Computed values

α-cristobalite SiO2(101) with 4.9 single silanols per nm², etch step (*CH2)SiF(CH3)2 + HF(g) + NH3(g) → *CH3 + NH3(g) + SiF2(CH3)2(g) (HF breaking the last Si-C back bond, with NH3 as the proton's relay), 1.63 nm² cell by r²SCAN+rVV10 → energy of the highest occupied state of the initial slab, referenced to vacuum -7.63 eV, slab LUMO energy vs. vacuum before the reaction step -1.11 eV, E_HOMO − E_vac of the slab (after the step, any gaseous product desorbed) -7.99 eV, slab LUMO energy vs. vacuum after reaction, with any gas-phase product removed -1.36 eV
amorphous In-Ga oxide (In:Ga = 1:1), O atom (bonded to 2 In and 1 Ga; 3.06 Å from the defect) at an O vacancy (charge 0; the missing O was bonded to 1 In and 2 Ga; nearest metals In at 1.3 Å, Ga at 1.6 Å, In at 3.5 Å, Ga at 3.5 Å and Ga at 3.5 Å) by LAK on r²SCAN geometries (remark: such values missed their lab check; a learned potential made the glass; includes a lasting rearrangement of the glass) → C_Q (e²qQ/h) of ¹⁷O 5.75 MHz
gas-phase ion-pair formation e⁻ + BPhCl2 → BCl2⁺ + Ph⁻ + e⁻ by r²SCAN-D4//ωB97X-D3(BJ) (remark: not checked against measurements) → minimum energy thermochemically required for the reaction at 0 K 11.36 eV
reaction Cu(P(CH3)3)(Cp)* → Cu(cyclo[CCHCHCHCH])(P(CH3)3)* + H* on Al-terminated θ-CuAl2(001) precovered with 3.3 (Cp) per nm², 1.83 nm² cell by harmonic transition-state theory on rev-vdW-DF2 (remark: this method missed its lab check on clean surfaces' barriers; the surface itself rearranges; the layer rearranges into a higher form than its reference, and a lower one may exist; the search may have missed a lower arrangement of the layer; any barrier to entering the layer is left out; may be too fast, as any rise to the separated fragments isn't counted) → log10 of the reactive uptake coefficient at 300 °C, excluding site blocking by the layer -7.8